Simulation summary

HISS predicts that a dangling bond of As3≡Ga• type near the In0.5Ga0.5As(110)/Al2O3 interface (1.2 Å into the In0.5Ga0.5As from interface 1, the upper (110) face of In0.5Ga0.5As against Al2O3, total charge 0, reaction: Ga• + H2 → Ga-H + H) (remark: one path at one site in one model; the released atom ends up bonded, not free; not checked against measurements) has an initial-state energy on the reaction path, measured from the bare neutral dangling bond and isolated H2 of 0.22 eV and a ΔE_TS vs. DB⁰ + H2(g) of 1.07 eV.